Simulation summary

(0001) GaN capped with Al2O3, O atom (bonded to 3 Al at 1.79 to 1.85 Å; 2.5 Å from the defect's centre; 1.0 Å into the amorphous Al2O3 from the interface at the N face (000-1) of GaN) at an N vacancy (charge +3; 0.9 Å into the GaN from the interface at the N face (000-1) of GaN) in a stack / r2SCAN ΔSCF on HSE06 geometries (remark: atoms' shifts narrowly missed their lab check; one small model of the interface; the glass has partly ordered) / O 1s core-level shift relative to the same atom in the defect-free structure: 1.62 eV